Simulation summary

According to HSE06 on r2SCAN+rVV10 geometries, a nonpolar o-phase (Pbcn) ZrO2 (010) film with 6 layers of metal ions and vacuum on both sides (indexed on a 5.0 × 5.6 × 5.2 Å cell, with 2 H2O taken up on each face per 26 Å² cell) (remark: the same calculation in r2SCAN+rVV10 missed its lab check; the Pbcn crystal isn't quite a minimum; the bare film is only metastable; it may have no barrier to the lower form; only metastable) has an energy change from the bare film (per H2O taken up, negative if favorable) of -1.969 eV.